Simulation summary

compound  space group  functional  modulus of elasticity in shear [GPa]  modulus of elasticity [GPa]
Mg11V5O16  R-3m  r2SCAN+U  126  305
NaAl(CO3)2  R-3  DFT-r2SCAN  52  128
FeO2  I-42d  r2SCAN+U  18  42
MnCuP  Pnma  DFT-r2SCAN  47  122
AlVO(BO3)  P21/c  r2SCAN+U  100  254
AgInS2 (silver indium sulfide)  Pnma  DFT-r2SCAN  24  65
KYP2O7 (potassium yttrium pyrophosphate)  P21/c  r2SCAN+rVV10  22  55
B2 TiBe  -  DFT-r2SCAN  83  205
AsS2  P21  r2SCAN+rVV10  12  30
In2GePo  I-42d  r2SCAN+rVV10  18  48
Co2Pt3  P-3m1  DFT-r2SCAN  81  218
Ni4Pt3  R-3m  DFT-r2SCAN  104  270
Li2CuO2 (lithium cuprate)  C2/m  r2SCAN+U  57  143
Fr2SrCdAt6  I4/m  r2SCAN+rVV10  6  15
TiMoO4F2  P21/m  r2SCAN+rVV10  49  115
Be2AlPN4  I-42m  DFT-r2SCAN  176  421
Y2VMnC3  C2/m  DFT-r2SCAN  93  225
Zn3Al2SiO8  C2/m  DFT-r2SCAN  96  249
Na2Mg3F8  C2/m  DFT-r2SCAN  25  65
KSbN2  I-42d  r2SCAN+rVV10  33  85
B28C3  P1  DFT-r2SCAN  203  473
PI3 (phosphorus triiodide)  P63  DFT-r2SCAN  3  8
CrNb15O13  P4/nmm  DFT-r2SCAN  126  324
NaPtBi  P63/mmc  DFT (LDA)  29  78